At the RPBE//rev-vdW-DF2 level, Si2H6 adsorbed on Si-terminated IrSi(011) (axes b < a < c) precovered with 2.5 CH2CHCH2 per nm² (1.57 nm² of surface per periodic cell) (remark: the same calculation in rev-vdW-DF2 missed its lab check on clean surfaces; it may split as it lands; an adsorbed state may be short-lived; it binds differently on the clean surface) shows an E_ads − E_ads(clean surface), positive if weaker of -0.05 eV.

According to HISS, Bi on Si's site in Si2N2O in Cmc21 (net spin 0 μB at charge -1 and 1 μB at charge -2) (remark: it has rearranged away from the named sites; one charge is never the lowest (negative U)) has a generalized coordinate change ΔQ, charge states -1/-2 of 6.41 amu^½ Å and a largest atom displacement on changing charge state, -1/-2 of 0.40 Å.

According to HSE06 at r2SCAN's lattice, an oxygen-on-nitrogen substitution next to a scandium-on-aluminum substitution in aluminium nitride (charge -1, Cs symmetry, atom: the defect's O, with 3 Al and 1 Sc as neighbours) has an Einstein frequency along the stiffest axis (all other atoms fixed) of 711 cm^-1.

According to PBE0-D3(BJ)/SMD//B3LYP-D4 with no outer waters and a literature proton hydration energy, the loss of H⁺ and H2O from aqueous [As(C3H2O4)(OH)4]⁻ to give [AsO2(C3H2O4)(OH)]²⁻ (ligand, in any protonation state: malonate) (remark: the same calculation in ωB97M-V/SMD missed its lab check; the method's mean absolute error on like measurements is 4.1 log units) has a pK_a at 25 °C of 7.8.

According to r2SCAN+rVV10, the etch step *NH + HF(g) → F (on 1 Zr) + *NH-H (HF splitting its H-F bond; once the site has reacted with 1 HF) on bare (100) facet of ZrN (simulation cell with a 1.36 nm² cross-section parallel to the surface) has an equilibrium length of the newly formed N-H bond in the optimized product structure of 1.02 Å.

According to r2SCAN on HSE06 geometries, a palladium-on-silicon substitution in β-trisilicon tetranitride (charge -2, spin 1, about Cs symmetry, nucleus: Si with 4 N at 1.66 to 1.75 Å, 3.19 Å from the atom with the most spin, mean of 2 alike) (remark: the isotropic part lacks core polarization) has an A_iso(²⁹Si) of 4.60 MHz and an axial component b of the ²⁹Si hyperfine tensor (A∥ = a + 2b) of -0.73 MHz.

According to r²SCAN, an In atom (neighbours O at 2.08, 2.17, 2.22, 2.34 and 2.36 Å; H at 1.83 Å; nearest metal Zn at 2.91 Å; 1.83 Å from the defect) at interstitial H (charge -1; as H on metal; nearest metals In at 1.8 Å, In at 1.9 Å, Zn at 2.9 Å, Zn at 3.0 Å and Zn at 3.2 Å) in amorphous In-Zn oxide (In:Zn = 1:1) (remark: such values missed their lab check, which had only other elements; a learned potential made the glass; usually not the lowest form at this charge) has a ¹¹⁵In quadrupolar coupling constant C_Q of -210 MHz and a η (EFG) of 0.81.

According to RPBE//rev-vdW-DF2, the surface reaction Al(CH3)2Cl2* → Al(CH3)2Cl* + Cl* over η2-CuAl(001) (Al/Cu termination, b < c < a setting) (remark: this method puts whole depositions too far uphill) has a ΔE_r (each adsorbed species calculated separately) of -0.13 eV.

At the DD-RSH-CAM level, B on Al's site in Al8SbAs7 in F-43m (an ordered alloy, on the 16e site with 3 As + 1 Sb neighbours at a mean 2.49 Å) shows a single stable charge state of the dopant of 0.00 e.

According to TASK, an O vacancy near the interface of SiO2 on the polar faces of 4H-SiC (model 3) (0.8 Å into the amorphous SiO2 from interface 1, the Si face, (0001), of 4H-SiC against SiO2) (remark: one site in one model; one charge is only metastable; the carrier is trapped on other atoms nearby; the same calculation in HSE06 missed its lab check) has a defect level (0/-1) above E_V of 4H-SiC of 3.30 eV.

At the optB88-vdW on rev-vdW-DF2 geometries level, an ordered monolayer of the thiol C12H26S (R-SH → RS* + ½ H2, R = dodecyl) on bare β-Mo2N-type tetragonal W2N(001) (remark: not checked against measurements; the uncoated surface has a lower, rebuilt form; a small difference, which magnifies errors) shows an incremental reaction energy per added molecule (3.64 → 5.46 nm⁻², negative if exothermic) of -3.6 eV.

According to r2SCAN+rVV10//rev-vdW-DF2, the reaction Ir(CH2CHCHCH2)Cp(g) → Ir(s) + 9/2 C2H2(g) + H2(g) (remark: this method missed its lab check, putting depositions too far uphill) has a ΔE_elec of reaction of 9.44 eV, a free energy of reaction, ΔG_r, at 200 °C and a partial pressure of 1 bar for each gas of 5.39 eV, a free energy of reaction, ΔG_r, at 300 °C and a partial pressure of 1 bar for each gas of 4.66 eV and a free energy of reaction, ΔG_r, at 400 °C and a partial pressure of 1 bar for each gas of 3.93 eV.

At the rev-vdW-DF2 on r2SCAN+rVV10 geometries level, the reaction Si-O + HCl → Si-Cl + H-O of one molecule with one Si-O bond in normal-density amorphous SiO2 generated by bond switching (one typical bond, r = 1.61 Å, θ(Si–O–Si) = 146°, nearest neighbors of attacked Si: 4 O, of leaving O: 2 Si) (remark: barely checked against measurements; the glass is a bond-switching model; probably about 0.2 eV too low, to judge by coupled cluster on molecules; the attacked bond doesn't fully break) shows an energy of the transition state with respect to the separated reactants (free molecule and glass) of 1.81 eV and an activation energy relative to the molecule's lowest-energy state next to the bond of 1.00 eV.

According to ωB97X-D3(BJ), the product complex of the gas-phase ligand exchange WH2Cl4 + AlH3 → WH3Cl3 + AlH2Cl (singlet) has a ΔS(298 K, 1 bar) relative to separated reactants of -143.0 J/(mol K), a r_W–Al (extra reactant–reactant bond) of 2.95 Å, a MBO(W–Al) for the additional bond between reactants 1 and 2 of 0.28, a r_W–H (extra reactant–reactant bond) of 1.75 Å, a MBO(W–H) for the additional bond between reactants 1 and 2 of 0.58 and a r_Cl–Al (extra reactant–reactant bond) of 2.18 Å.

According to HSE, a nitrogen-on-oxygen substitution in cubic yttrium sesquioxide (spin state with total moment 1 μB for defect charge +4 and 2 μB for defect charge +3, metastable form of the defect at charge +3) (remark: it has rearranged away from the named sites; one charge is never the lowest (negative U)) has a generalized coordinate change ΔQ, charge states +4/+3 of 2.78 amu^½ Å and a largest atom displacement on changing charge state, +4/+3 of 0.16 Å.

At the RPBE level, P diffusion along the (21-31) twin boundary in hcp Ru (remark: the same calculation in r2SCAN missed its lab check) shows a segregation energy relative to the most stable site in bulk Ru (negative = favourable) of -1.95 eV.

At the HSE level, interstitial Si near the interface of Si4O5N2 on Si(001) (1.6 Å into the Si from interface 1, bonded to 1 N + 1 O + 1 Si at charge +2, bonded to 2 Si at charge -1) (remark: one site in one model; one charge is only metastable; the defect moves or rebonds away from this site; this method missed its lab check) shows an energy of the +1/0 charge transition level above the valence-band maximum of silicon of -0.86 eV, an energy from the +1/0 defect level up to the conduction band minimum of silicon of 1.99 eV, a +1/0 trap level above the valence band edge of amorphous Si4O5N2 of 1.64 eV and a thermodynamic transition level (+1/0), energy below the conduction band minimum of amorphous Si4O5N2 of 4.37 eV.

According to ωB97M-V/C-PCM//B3LYP-D4, the aqueous cleavage of the Si-O bond of Si(OH)3-OB(OH)3⁻ (a cluster model of borosilicate glass) by HF2⁻ with NH4⁺ (explicit solvation by 3 extra waters, 1 molar etchant in preassociated form, associative channel) (remark: this method missed its lab check; the change with temperature is unreliable) has a log₁₀(k_TST/s⁻¹) per bond (80 °C, [preassociated etchant] = 1 M) of 5.9.

According to PBE0-D3(BJ)/SMD//B3LYP-D4 with no outer waters, ligand substitution in aqueous medium ([Zr(OH)4(H2O)2] + C3H7NO3 ⇄ [Zr(C3H6NO3)(OH)3(H2O)] + 2 H2O) (ligand, in any protonation state: L-serinate) (remark: not checked against measurements, and ωB97M-V/SMD's mean absolute error on binding constants is 9.3 log units) has a log K_eq at 25 °C of 7.0.

At the r²SCAN level, a lanthanum-on-zirconium substitution next to a silicon-on-zirconium substitution in monoclinic zirconium(IV) oxide (charge -1, C1 symmetry, atom: the defect's Si, with 4 O as neighbours) shows an Einstein frequency along the stiffest axis (all other atoms fixed) of 639 cm^-1, a single-atom vibrational frequency along the axis of intermediate stiffness with all other atoms frozen of 626 cm^-1 and a lowest principal Einstein frequency of the atom with the rest of the lattice held fixed of 559 cm^-1.

At the HISS level, interstitial O near the interface of amorphous HfO2 on amorphous InGaZnO4 (3.2 Å into the amorphous HfO2 from interface 2, bonded to 1 Hf + 1 O at charge +2, bonded to 1 Ga + 2 In + 1 Zn at charge -2) (remark: one site in one model; the defect moves or rebonds away from this site; its depth differs with its charge; the same calculation in HSE06 missed its lab check) shows a disproportionation energy U_eff for 2 D^q → D^(q+1) + D^(q−1), q = 0 of 2.42 eV.

At the ωB97M-V/SMD//B3LYP-D4 level, rupture of the B-O bond in the BSG cluster model B(OH)F-OSi(OH)3 by HF with H3PO4 (aq) (3 extra explicit H2O, [preassociated etchant] = 1 M, associative alternative to the lowest-energy path found) (remark: this method missed its lab check; rough, as a constrained structure stands in for a saddle) shows a Gibbs free energy barrier at 25 °C (largest rise from the reactants or any preceding minimum) of 47.7 kJ mol⁻¹.

According to HSE06 on r2SCAN geometries, an O atom (bonded to 3 Ga; 2.89 Å from the defect) at an O vacancy holding one H (charge +1; as H on metal; the missing O was bonded to 2 Ga and 1 Zn; nearest metals Ga at 1.8 Å, Zn at 2.0 Å, Ga at 2.8 Å, Ga at 3.5 Å and Ga at 3.6 Å) in amorphous gallium zinc oxide with an atomic Ga:Zn ratio of 1:1 (remark: such values missed their lab check; a learned potential made the glass) has a NQCC C_Q for ¹⁷O of 5.48 MHz.

At the HSE06 ΔSCF on r2SCAN+rVV10 geometries level, an O atom (bonded to C) of intact adsorbed CO on clean (100) surface of germanium with p(2×2) ordering of buckled dimers (areal coverage of 0.78 per square nanometer) (remark: less sure, as electrons probably drifted into a level that the hole pulls down) shows an O 1s BE (vs. E_vac of the adsorbate-free surface, one-point calibration to experiment) of 538.43 eV.

According to r2SCAN+rVV10, the band of the bend of OH bonded to two Hf (the lower in wavenumber of 2 such; one mode per cell) at the reacting site before the step O-H* + AlEt3 → O-AlEt2* + C2H6 on hydroxylated m-HfO2(-111) with 2.3 terminal and 2.3 bridging OH groups per nm² (cell covering 1.3 square nanometres) (remark: not checked against measurements) has an IR intensity per cell with the field normal to the surface of 36 km/mol.

At the optB86b-vdW on r2SCAN geometries level, vacancy-mediated iron diffusion in tantalum(IV) carbide in Fm-3m, No. 225 (replacing tantalum, with a tantalum-site vacancy as its partner) (remark: not checked against measurements) shows a solute–vacancy binding enthalpy at 0 K (positive when the pair is bound) of -0.06 eV.

At the HSE06 at r2SCAN's lattice level, a magnesium-on-gallium substitution next to a hydrogen interstitial defect in gallium monoarsenide (charge 0, Cs symmetry, local vibrational mode: the 3rd highest of 5, shared by the defect's Mg and H) (remark: the cell may be too small) shows a harmonic frequency calculated in the 64-atom host supercell with one k-point of 410 cm^-1.

At the r2SCAN-D4//rev-vdW-DF2 level, the sublimation Zn(C4H7)2(s) → Zn(C4H7)2(g) (C4H7 has SMILES [CH-]=C(C)C) (chain structure, space group P21, 16 formula units per primitive cell) (remark: the same calculation in rev-vdW-DF2 missed its lab check on differences between like compounds) shows a static energy of sublimation ΔE_sub, phonons and molecular vibrations excluded of 104.2 kJ mol⁻¹, a latent heat of sublimation at 298 K, estimated by subtracting 2RT from the static energy of 99.2 kJ mol⁻¹ and a D4 dispersion correction to the static sublimation energy of 47.2 kJ mol⁻¹.

At the r2SCAN+rVV10 level, boron nitride in P63/mmc, No. 194 (layered hexagonal form, shear on (0001) in [1-100], remaining stress components zero) shows a minimum eigenvalue of the acoustic tensor at 7% shear strain of 2.1 GPa.

At the ωB97X-D3(BJ) level, the bimolecular oxidative-addition reaction between RhH(CO)3(g) and H2S(g) producing RhH2(SH)(CO)3(g) (remark: the path may end in a higher isomer of the product) shows a Hirshfeld charge on Rh in the product of 0.23 e.

At the ωB97M-V/C-PCM//B3LYP-D4 level, aqueous-phase scission of the germanium–silicon bond in GeH2(SiH3)-SiH3 (a molecular model for SiGe) by the OH⁻ ion (adduct-free direct pathway, 1 M etchant, 2 added explicit waters) (remark: this method missed its lab check; ωB97M-V's barriers for Ge and SiGe are far above those from measured etch rates) shows a Gibbs free energy barrier at 25 °C (largest rise from the reactants or any preceding minimum) of 98.0 kJ mol⁻¹ and a lg(k/s⁻¹) per bond from Eyring theory at 25 °C and c(etchant) = 1 mol/L of -4.4.

According to DD-RSH-CAM, a palladium-on-zinc substitution in ordered inverse spinel dizinc stannate in P4122, No. 91 (Wyckoff 4a site, 6-fold coordinated by O, mean neighbour distance 2.13 Å) has a photoluminescence linewidth at 300 K for recombination of a valence-band hole with the defect in charge state +1 of 0.74 eV.